Simulation summary

BaMg3Ge2 (C2/m, #12)
functional: r2SCAN
DOS at EF: 0.32 per eV per atom

Y3IrIn3Si2 (P-62m, #189)
functional: r2SCAN
DOS at EF: 0.22 per eV per atom

VMoCr2 (P4/mmm)
functional: r2SCAN
DOS at EF: 0.44 per eV per atom

LaNi2Ir (R-3m, #166)
functional: r2SCAN
DOS at EF: 0.34 per eV per atom